ordered Li0.5K1.5S [P-4m2, tetragonal] was studied in GAM, where its formation energy equals -0.83 eV per atom.